| Compound | Space group | Theory | Remark | Result |
|---|---|---|---|---|
| Hf4CuZn | P4/mmm | DFT (LDA) | doubtful: it includes the strain energy of another functional's geometry | ΔHf -0.14 eV/atom |
| Sr4CaTe5 | I4/mmm | PET-OMat-S (machine-learned potential) | - | compression modulus 32 GPa |